crystal & case & theory & remark & segregation energy from the same sort of site in bulk NiSi (negative if bound) (most stable site) [eV] \\
\hline
(111) twin grain boundary in MnP-type NiSi decorated with interstitial N atoms & 0.88 solute atoms per nm² & r2SCAN & not checked against measurements & -1.10 \\